Calculated properties

low-density amorphous structure of InGaZnO₄ at 4.75 grams per cubic centimetre, In atom (bonded to 5 O; 3.34 Å from the defect) at an O vacancy holding two H (charge 0; as two H on metals; the missing O was bonded to 2 In and 1 Ga; nearest metals Ga at 1.9 Å, In at 2.3 Å, In at 2.3 Å, In at 3.5 Å and Zn at 4.0 Å) / HSE06 on r2SCAN geometries (remark: such values missed their lab check, which had only other elements; a learned potential made the glass) / ¹¹⁵In C_Q: 380 MHz
amorphous indium gallium zinc oxide with an atomic ratio of In:Ga:Zn = 5:1:3, In atom (bonded to 6 O; 3.76 Å from the defect) at interstitial H (charge -1; as H on metal; nearest metals Zn at 1.7 Å, In at 2.0 Å, In at 3.0 Å, Zn at 3.1 Å and In at 3.5 Å) / r²SCAN (remark: such values missed their lab check, which had only other elements; a learned potential made the glass; usually not the lowest form at this charge) / ¹¹⁵In C_Q: 217 MHz / EFG asymmetry parameter η: 0.84
amorphous indium gallium zinc oxide with an atomic ratio of In:Ga:Zn = 4:2:3, In atom (neighbours O at 2.10, 2.18, 2.20, 2.24 and 2.27 Å; H at 1.87 Å; nearest metal In at 2.98 Å; 1.87 Å from the defect) at an O vacancy holding two H (charge 0; as two H on metals; the missing O was bonded to 3 In; nearest metals In at 1.9 Å, In at 2.2 Å, In at 2.3 Å, Zn at 2.9 Å and Zn at 3.2 Å) / r²SCAN (remark: such values missed their lab check, which had only other elements; a learned potential made the glass) / ¹¹⁵In C_Q: 175 MHz / EFG asymmetry parameter η: 0.51
amorphous indium gallium zinc oxide with an atomic ratio of In:Ga:Zn = 2:1:2, In atom (bonded to 6 O; 3.56 Å from the defect) at an O vacancy holding one H (charge +1; as H on metal; the missing O was bonded to 1 In, 1 Ga and 2 Zn; nearest metals Zn at 2.0 Å, Zn at 2.0 Å, Ga at 2.2 Å, In at 2.9 Å and Zn at 3.1 Å) / LAK on r2SCAN geometries (remark: such values missed their lab check, which had only other elements; a learned potential made the glass; includes a lasting rearrangement of the glass) / ¹¹⁵In C_Q: 230 MHz
non-crystalline In-Ga oxide of metal composition In:Ga = 3:1, In atom (bonded to 6 O; to 5 O without the defect; 3.67 Å from the defect) at interstitial H (charge -1; as H on metal; nearest metals In at 1.8 Å, In at 2.1 Å, In at 3.1 Å, In at 3.5 Å and In at 3.7 Å) / HSE06 on r2SCAN geometries (remark: such values missed their lab check, which had only other elements; a learned potential made the glass; usually not the lowest form at this charge) / ¹¹⁵In C_Q: 130 MHz
glassy In₂O₃, In atom (with a share of the trapped electrons; neighbours O at 2.14, 2.22, 2.23, 2.25 and 2.32 Å; nearest metal In at 2.94 Å; 2.48 Å from the defect) at interstitial H (charge -1; as a hydroxyl; nearest metals In at 2.5 Å, In at 2.5 Å, In at 2.6 Å, In at 2.8 Å and In at 2.8 Å) / HSE06 on r2SCAN geometries (remark: such values missed their lab check, which had only other elements; a learned potential made the glass; it may ionize in a larger cell; metals trap two of the electrons, and in HSE06 such forms are almost never as stable as charge +1; includes a lasting rearrangement of the glass) / ¹¹⁵In C_Q: 205 MHz / EFG asymmetry parameter η: 0.09